[collision theory for hard spheres 5 Å across] gas-phase activation of HCl by Rh(Me-amd)(CO) to give the oxidative addition product RhH(Me-amd)Cl(CO), Me-amd: N,N'-dimethylacetamidinate (remark: not checked against measurements; no saddle was found, and the real rate may be far lower; may be far slower at low pressure): log10 of an upper bound on the rate constant in cm³ molecule⁻¹ s⁻¹ (100 °C, high-pressure limit) = -9.4, log10 of an upper bound on the rate constant in cm³ molecule⁻¹ s⁻¹ (200 °C, high-pressure limit) = -9.4, log10 of an upper bound on the rate constant in cm³ molecule⁻¹ s⁻¹ (300 °C, high-pressure limit) = -9.3, log10 of an upper bound on the rate constant in cm³ molecule⁻¹ s⁻¹ (400 °C, high-pressure limit) = -9.3
[collision-limit rate theory on r2SCAN-D4//ωB97X-D3(BJ)] ligand-exchange pathway from Hf(CH3O)4 + BH3 to HfH(CH3O)3 + BH2OCH3 in the gas phase (remark: not checked against measurements; no saddle was found, and the real rate may be far lower; the pair may be trapped as a complex): log10 of an upper bound on the rate constant in cm³ molecule⁻¹ s⁻¹ (100 °C, high-pressure limit) = -9.4, log10 of an upper bound on the rate constant in cm³ molecule⁻¹ s⁻¹ (200 °C, high-pressure limit) = -9.3, log10 of an upper bound on the rate constant in cm³ molecule⁻¹ s⁻¹ (300 °C, high-pressure limit) = -9.2, log10 of an upper bound on the rate constant in cm³ molecule⁻¹ s⁻¹ (400 °C, high-pressure limit) = -9.1